DFT (PBE) predicts that Rb2TaNbO6 (I4mm) has a ΔE$_{mix}$ vs. P4mm RbNbO$_3$ and P4mm RbTaO$_3$ of 0.240 meV atom⁻¹.